Simulation summary

Crystal & Symmetry & System & Theory & Remark & Result & experimental value \\
\hline
hydroxylated monoclinic ZrO2(-111), with 4.5 bridging OH per nm² & - & reaction O-H* + Zr(OtBu)4 → O-Zr(OtBu)3* + tBuOH (first ligand exchange), 1.33 nm² cell & r2SCAN+rVV10 & this method missed its lab check on barriers; the path ends above the lowest product, and the step's own rise may be far lower & overall barrier for reaction and desorption, taken as the largest uphill energy difference from any earlier to any later state 1.67 eV & - \\
transfer of one hydrogen atom from (CH3)2NNH2* to the surface, leaving CH3N(CH2)NH2*, on Mo(110) initially covered with 2.3 EtCp groups/nm² & - & 1.75 nm² cell & harmonic transition-state theory on optB88-vdW//rev-vdW-DF2 & the same calculation in rev-vdW-DF2 missed its lab check on clean surfaces' barriers; any barrier to entering the layer is left out; may be too fast, as any rise to the separated fragments isn't counted & log10 of the reactive sticking coefficient at 300 °C, neglecting site blocking by the layer -4.6 & - \\
α-quartz SiO$_{2}$ & - & complex of a Na interstitial defect and a C dopant on a Si site (Na$_{\mathrm{i}}$–C$_{\mathrm{Si}}$), charge 0, spin 1/2, about C1 symmetry, nucleus: Si with 4 O at 1.60 to 1.65 Å, 2.65 Å from the atom with the most spin & r2SCAN on HSE06 geometries & - & N↑ − N↓ in the atom's Voronoi cell 0.004 electrons & - \\
vacant N site near the boundary between non-crystalline Al$_{2}$O$_{3}$ and non-crystalline Si$_{3}$N$_{4}$ & - & at a depth of 3.1 Å in amorphous Si$_{3}$N$_{4}$ from interface 2, 3-fold coordinated by Si & HSE06 & one site in one model; the carrier is trapped on other atoms nearby & net spin magnetic moment in charge state +2 1 Bohr magnetons; shortest Si–Si internuclear distance across the vacancy with defect charge q = +2 2.45 Å; peak single-atom spin from Hirshfeld population analysis, on N, in the +2 charge state 0.59 Bohr magnetons & - \\
aqueous-phase reaction of F⁻ with SiH$_{2}$(OSiH$_{3}$)–OSiH$_{3}$ (HSQ cluster model) that breaks the Si–O bond & - & microsolvated by 3 extra waters, 1 mol/L etchant, associative route & LC-ωPBE-D3(BJ)/SMD//B3LYP-D4 & this method missed its lab check & Gibbs free energy of the reactant complex relative to the separated reactants at 25 °C 31.7 kJ/mol; G$_{rel}$ of the intermediate (adduct, 25 °C, separated reactants as reference) 30.1 kJ/mol; ΔG of the product complex vs. separated reactants (25 °C) 39.9 kJ/mol & - \\
amorphous InGaZnO4 with 6.9 OH per nm² & - & band of the Zn-O stretch of O bonded to Ga, In and Zn (mixed with the In-O stretch of O bonded to Ga, In and Zn; skeletal bend at Ga bonded to five O; one mode per cell) at the reacting site before the step O-H* + O-ZnEt* → (O)2Zn* + C2H6 (earlier: ZnEt2 binds at O-H and loses Et as C2H6), 1.2 nm² cell & PBEsol & such values missed their lab check in r2SCAN+rVV10; one small patch, and a learned potential made the glass & harmonic frequency 678 cm⁻¹ & - \\
ordered In$_{0.75}$Al$_{0.25}$As & P$\bar{4}$3m & Pb dopant on an In site (PbIn), atomically ordered alloy & DD-RSH-CAM + a hydrogenic model with r2SCAN's band mass & spin-orbit coupling matters here, and is left out; this method missed its lab check & E(+/0) - E$_{VBM}$ 1.15 eV; donor ionization energy (+/0) 0.00 eV & - \\
reaction TaHCp2* → TaCp2* + H* on N-terminated ε-TaN(10-11) & - & - & optB88-vdW//rev-vdW-DF2 & this method puts whole depositions too far uphill; an adsorbate's ring lies on the surface, and has nearly left its metal & reaction energy E$_{rxn}$, non-interacting separate adsorbates -0.51 eV & - \\
zinc-blende Si$_{0.5}$Ge$_{0.5}$ & F$\bar{4}$3m & Zn interstitial defect (Zn$_{\mathrm{i}}$), an ordered alloy, charge +1, spin 1/2, about Td symmetry, nucleus: Si with 4 Ge at 2.40 Å, 4.63 Å from the atom with the most spin, mean of 12 alike & HSE06 & the isotropic part lacks core polarization & ²⁹Si principal hyperfine coupling constant (smallest in magnitude) -3.52 MHz; median-magnitude eigenvalue of A(²⁹Si) -3.66 MHz; largest-magnitude principal component of A(²⁹Si) -7.14 MHz & - \\
cubic In$_{2}$O$_{3}$ & - & Ru dopant on an In site (RuIn), charge +1, spin 1, on the In site with 6 O at a mean 2.18 Å, about Ci symmetry, nucleus: In with 6 O at 2.13 to 2.25 Å, 3.35 Å from the atom with the most spin, mean of 2 alike & PBEsol on HSE06 geometries & - & NQCC of ¹¹⁵In 134 MHz; N↑ − N↓ in the atom's Voronoi cell -0.002 electrons & - \\
β-Si$_{3}$N$_{4}$ (0001) surface with NH$_{2}$ and NH densities of 6.0 and 6.0 nm⁻², respectively & - & reaction N-H* + ZrCl4 → N-ZrCl3* + HCl (first ligand exchange), 1.50 nm² surface cell & r2SCAN+rVV10 & this method missed its lab check on barriers; a higher saddle may lie on the way; other bonds change too; the path ends above the lowest product, and the step's own rise may be far lower & energetic span of the reaction path, desorption included (largest rise from any state to a later one) 1.32 eV & - \\
monoclinic HfO$_{2}$ & - & Hg dopant on a Hf site (HgHf), charge -1, spin 1/2, about C1 symmetry, nucleus: O with 2 Hf at 2.06 to 2.08 Å and 1 Hg at 2.21 Å, with the most spin & HSE06 & - & N$_{p}$↑ − N$_{p}$↓ in the atom's PAW sphere 0.324 electrons & - \\
ZB GaAs & - & Mo interstitial defect (Mo$_{\mathrm{i}}$), spin state with total moment 1 μB for defect charge +1 and 0 μB for defect charge 0 & r²SCAN & from an extrapolated curve; such barriers missed their lab check, and real ones can be far lower & classical hole capture barrier at charge 0 from the configuration coordinate diagram 0.46 eV & - \\
CF$_{2}$C(O)CC(CF$_{3}$)O* → CF$_{3}$C(O)CC(CF)O* + F* on Rh(100) & - & - & harmonic transition-state theory on optB88-vdW//rev-vdW-DF2 & the same calculation in rev-vdW-DF2 missed its lab check on barriers & log10 of the forward rate constant in s⁻¹ at 200 °C 8.8; log10 of the forward rate constant in s⁻¹ at 300 °C 9.6; log10 of the forward rate constant in s⁻¹ at 400 °C 10.2; log10 of the site-normalized backward rate constant in s⁻¹ at unit coverages, 300 °C 2.2 & - \\
wurtzite AlN & - & complex of a S dopant on a N site and a B dopant on an Al site (SN–BAl), charge 0, spin 1/2, about Cs symmetry, nucleus: Al with 4 N at 1.90 to 1.93 Å, 3.12 Å from the atom with the most spin, mean of 2 alike & PBEsol on HSE06 geometries & this charge is never the stable one; the sign means little, as η is near 1 & e²qQ/h of ²⁷Al -1.51 MHz & - \\
ordered Hf$_{0.5}$Zr$_{0.5}$O$_{2}$ & P$\bar{1}$ & C interstitial defect (C$_{\mathrm{i}}$), atomically ordered alloy & HSE06 & a lower state may be missing; this method missed its lab check & lowest thermodynamically stable charge state -2 e & - \\
NiSi & Pnma & MnP-type structure, axes b < a < c, in uniaxial strain normal to (001), lateral lattice held & r²SCAN & the structure may change to another form before the highest stress; past the first instability in r2SCAN & d(Ni–Ni) (most elongated Ni–Ni bond, tensile strain ε = 30%) 3.951 Å; d(Ni–Ni) (most elongated Ni–Ni bond, tensile strain ε = 33%) 3.932 Å; d(Ni–Ni) (most elongated Ni–Ni bond, tensile strain ε = 34.5%) 3.914 Å; d(Ni–Ni) (most elongated Ni–Ni bond, tensile strain ε = 36%) 3.824 Å & - \\
gas-phase dissociation MoCl3(NMe2)⁺ → MoCl3 + NMe2⁺ (rearranged) & - & - & ωB97M-V//ωB97X-D3(BJ) & not checked against measurements & D(0 K) 0.88 eV & - \\
gaseous LaO & - & name: lanthanum monoxide & binary-encounter-Bethe (BEB) theory on G0W0 levels//ωB97X-D3(BJ) & not checked against measurements & peak electron-impact TICS 9.07 Å²; electron energy at the peak of the ionisation cross section 58 eV & - \\
Co & Fm-3m & (221) surface, unreconstructed, vicinal to (111) & r2SCAN+rVV10 on rescaled PBEsol geometries & not checked against measurements & workfunction 4.76 eV & Co (fcc, Fm-3m): work function = 5 eV \\
3C-SiC & F$\bar{4}$3m & Mg dopant on a Si site (MgSi), 3C polytype, charge +1, spin 3/2, about Td symmetry, nucleus: C with 3 Si at 1.86 Å and 1 Mg at 2.13 Å, with the most spin, mean of 4 alike & DD-PBE0 on HSE06 geometries & - & A$_{iso}$(¹³C) 10.6 MHz; axial component b of the carbon-13 hyperfine tensor (A∥ = a + 2b) 13.8 MHz; N↑ − N↓ in the atom's Voronoi cell 0.447 electrons & - \\
bilayer model 2 of a-SiO$_{2}$ on top of a-InGaZnO$_{4}$ & - & Zn atom (bonded to 3 O at 1.94 to 2.01 Å and 1 N at 2.01 Å; bonded to the added N; 2.3 Å into the amorphous InGaZnO4 from the interface) at N on O's site with added H (charge +6; 0.2 Å into the amorphous InGaZnO4 from the interface) in a stack & r2SCAN ΔSCF on HSE06 geometries & atoms' shifts narrowly missed their lab check; one small model of the interface; includes a wider rearrangement of the stack; an unsure alignment & Zn 2p core-level shift relative to the same atom in the defect-free structure 1.29 eV & - \\
a-InGaZnO (In:Ga:Zn = 1:4:1) & - & O atom (bonded to 1 In and 2 Ga; 2.71 Å from the defect) at interstitial H (charge -1; as H on metal; nearest metals In at 1.8 Å, In at 3.0 Å, Ga at 3.1 Å, Ga at 3.2 Å and Ga at 3.2 Å) & r²SCAN & such values missed their lab check; a learned potential made the glass; usually not the lowest form at this charge; includes a lasting rearrangement of the glass & ¹⁷O QCC (C_Q) 6.54 MHz; quadrupolar asymmetry parameter η$_{Q}$ 0.60 & - \\
cyclo[C(C(CH$_{2}$)(CH$_{3}$))CHCHC(CH$_{3}$)(O)CHCH](ads) + O(ads) → cyclo[C(C(CH)(CH$_{3}$))CHCHC(CH$_{3}$)(O)CHCH](ads) + OH(ads) on Ru(10$\bar{1}$1) & - & - & harmonic transition-state theory on rev-vdW-DF2 & this method missed its lab check on barriers & log10 of the site-normalized backward rate constant in s⁻¹ at unit coverages, 300 °C 3.6 & - \\
Al$_{7}$BN$_{8}$ & Cm & Ru dopant on an Al site (RuAl), ordered-alloy cell, site 4b, N coordination number 4, mean interatomic distance to these N atoms 1.90 Å & r2SCAN with HSE06 band edges & less sure for a partly filled d or f shell; an unsure finite-size correction; the host's gap may be too narrow & E(3+/2+) - E$_{VBM}$ 0.80 eV; E$_{CBM}$ - E(3+/2+) 4.28 eV; E(2-/3-) - E$_{VBM}$ 4.40 eV; E$_{CBM}$ - E(2-/3-) 0.68 eV & - \\
the gas-phase reaction Li(guan) → Li + guan & - & guan: N,N'-diisopropyl-2-dimethylamidoguanidinato & a collision-limit estimate on CCSD(T)//PBE0-D3(BJ) & not checked against measurements; the program warned about an electronic state & upper-bound log10 k(p→∞) at 200 °C, with k in s⁻¹ -23.3; upper-bound log10 k(p→∞) at 300 °C, with k in s⁻¹ -16.3; upper-bound log10 k(p→∞) at 400 °C, with k in s⁻¹ -11.4 & - \\
dissociation of adsorbed SiHCl$_{3}$ into adsorbed SiCl$_{3}$ and H on Br-covered, Si-terminated tetragonal MoSi$_{2}$(112) (6.5 Br nm⁻²) & - & surface cell area 1.24 nm² & harmonic transition-state theory on RPBE//rev-vdW-DF2 & the layer has a lower arrangement that the search missed; the surface itself rearranges; counts from the reactant's rearranged layer; the top may be too high, as its layer is in a higher form than the reactant's; may be too fast, as any rise to the separated fragments isn't counted & log10 of the reactive sticking coefficient at 300 °C, neglecting site blocking by the layer -29.0 & - \\
TS of the ligand exchange BBr$_{3}$(g) + BCl$_{3}$(g) → BBr$_{2}$Cl(g) + BBrCl$_{2}$(g) & - & step 2 of 2 on the singlet surface & ωB97X-D3(BJ) & - & B-Br bond distance (bond that forms during the reaction) 2.02 Å; B-Br Mayer bond order (bond formed by the reaction) 0.97 & - \\
a-In-Ga-O (cation ratio In:Ga = 1:2) & - & Ga atom (bonded to 4 O; to 6 O without the defect; 2.44 Å from the defect) at an O vacancy holding one H (charge -1; as H on metal; the missing O was bonded to 3 Ga; nearest metals Ga at 1.9 Å, Ga at 2.1 Å, Ga at 2.4 Å, Ga at 2.7 Å and Ga at 3.4 Å) & r²SCAN & not checked against measurements; a learned potential made the glass; it may ionize in a larger cell; metals trap two of the electrons, and in HSE06 such forms are almost never as stable as charge +1; without the cell's charged background, about 0.2 eV higher per unit of positive charge; with the core hole its sign may differ & initial-state Ga 1s core-level binding energy shift relative to the Ga average in the defect-free film 0.57 eV; initial-state gallium 1s core-electron binding energy minus that of the same atom without the defect 0.50 eV & - \\
excess Ni atom in non-crystalline ZnSnO$_{3}$ & - & lowest-energy site per supercell, averaged over supercells & r2SCAN+rVV10 on r2SCAN geometries & not checked against measurements; a learned potential made the glass; charge or spin leaves the guest in some cells; inside a band & E(3+/2+) - E$_{VBM}$ -0.16 eV & - \\
I atom adsorbed on the mixed Al/Ir-terminated IrAl(110) surface with 4.9 I/nm² preadsorbed & - & surface cell area 1.02 nm² & rev-vdW-DF2 & - & net Bader charge of the adsorbate -0.38 e; Δφ on adsorption 0.18 eV; highest adsorbate normal-mode frequency (harmonic approximation) 117 cm⁻¹ & - \\
perovskite BaZrO3 with 1 Mg for Ba in 8 formula units & - & stress-free, space group Amm2, pseudocubic axes a ≤ b ≤ c & PBEsol on r2SCAN+rVV10 geometries & this method missed its lab check & electronic contribution to the permittivity along a 4.84; electronic dielectric constant ε$_{∞}$ along b 4.83; cc component of the high-frequency dielectric tensor ε$_{∞}$ 4.83 & - \\